Calculated properties

With HSE06 on r2SCAN geometries, we obtain for an O atom (bonded to 1 In, 2 Ga and 1 Zn; to 1 In, 1 Ga and 1 Zn without the defect; 2.71 Å from the defect) at an O vacancy holding two H (charge 0; as two H on metals; the missing O was bonded to 1 In, 1 Ga and 2 Zn; nearest metals Ga at 1.9 Å, Zn at 2.1 Å, Zn at 3.1 Å, In at 3.3 Å and In at 3.4 Å) in a-InGaZnO4 (cooling rate 270 K/ps) (remark: such values missed their lab check; a learned potential made the glass; includes a lasting rearrangement of the glass) a ¹⁷O NMR quadrupolar coupling parameter C_Q of 3.24 MHz.